DFT results

Q: What does optB86b-vdW give for Al3Cu2Sn (Fmm2)?
A: The E_f is -0.1 eV/atom.

Task: estimate the GGA-PBEsol result for Bi4Ir4SSe3 (R3).
Answer: E_f -0.3 eV/atom

Task: estimate the AM05 result for LuO8Ta2Y (C2) (remark: doubtful: it includes the strain energy of another functional's geometry).
Answer: E_f -3.3 eV/atom

Q: What does GGA-PBEsol give for CsRbSc2Se4 (P-6m2)?
A: The E_f is -1.6 eV/atom.

Task: estimate the GGA-PBEsol result for Ga3BN2P2 (P3m1).
Answer: E_f -0.3 eV/atom

Task: estimate the HSE06+D3(BJ) result for MoS4V (Pm).
Answer: E_f -1.1 eV/atom

Q: What does HSE give for KRbSe (P4/nmm)?
A: The E_f is -1.1 eV/atom.

Task: estimate the optB88-vdW result for Hf2RuPd (Fm-3m).
Answer: E_f -0.7 eV/atom

Task: estimate the vdW-DF2 result for In2NTi6 (P-3m1).
Answer: E_f -0.4 eV/atom

Task: estimate the LDA result for HgSe2Zn (Cm).
Answer: E_f -0.4 eV/atom

Task: estimate the GGA-PBEsol result for Si4Ta2TiV (Pmm2).
Answer: E_f -0.4 eV/atom

Task: estimate the r²SCAN result for C2HfSi (Pmn2_1).
Answer: E_f -0.3 eV/atom

Task: estimate the LDA result for GaLaNPd (P4/nmm).
Answer: E_f -1.1 eV/atom

Task: estimate the GGA-PBEsol result for NbOsP (F-43m).
Answer: E_f -0.4 eV/atom

Q: What does HSE give for AuBaGa2Zn (Imm2)?
A: The E_f is -0.5 eV/atom.

Q: What does TM give for Br6MoNa2 (R-3) (remark: doubtful: it includes the strain energy of another functional's geometry)?
A: The E_f is -1.2 eV/atom.

Task: estimate the r²SCAN result for Ca2O6PtSn (C2/m).
Answer: E_f -2.1 eV/atom

Task: estimate the r²SCAN result for In2S3Sb2Se3 (R3m) (remark: doubtful: it includes the strain energy of another functional's geometry).
Answer: E_f -0.5 eV/atom

Task: estimate the HSE result for ZrCu2Ni2Ga (Imm2).
Answer: E_f -0.3 eV/atom

Q: What does WC give for GaRu4Sc2Zn (P4/mmm) (remark: doubtful: it includes the strain energy of another functional's geometry)?
A: The E_f is -0.3 eV/atom.

Q: What does PET-OMAD-S (machine-learned potential) give for AlIn3P4 (R3m)?
A: The E_f is -0.3 eV/atom.

Task: estimate the SCAN result for Au2In2BiSb (R3m) (remark: doubtful: it includes the strain energy of another functional's geometry).
Answer: E_f -0.2 eV/atom

Q: What does rev-vdW-DF2 give for Rh3Sn (P6_3/mmc) (remark: doubtful: it includes the strain energy of another functional's geometry)?
A: The E_f is -0.1 eV/atom.

Q: What does r²SCAN+D3(BJ)+SOC give for FrRb3Br4 (Cmmm)?
A: The E_f is -2.1 eV/atom.

Q: What does HSE give for Al5B2P2Sb5 (R3m)?
A: The E_f is 0.0 eV/atom.

Task: estimate the rSCAN result for BaNi2Pt3 (P6/mmm) (remark: doubtful: it includes the strain energy of another functional's geometry).
Answer: E_f -0.4 eV/atom

Task: estimate the HSE result for Sr2SnS4 (Ama2).
Answer: E_f -1.5 eV/atom

Task: estimate the BEEF-vdW result for Hf2Se4TaTe2 (P3m1).
Answer: E_f -0.9 eV/atom

Task: estimate the RPA@r²SCAN result for AlRh2Ta (P4/mmm).
Answer: E_f -0.8 eV/atom

Task: estimate the SCAN result for AlBa2Ga (R3m) (remark: doubtful: it includes the strain energy of another functional's geometry).
Answer: E_f -0.4 eV/atom

Q: What does mBEEF give for Ba3CaClSbTe2 (Immm)?
A: The E_f is -1.9 eV/atom.

Task: estimate the GGA-PBEsol result for OSiSr3 (Imma).
Answer: E_f -1.4 eV/atom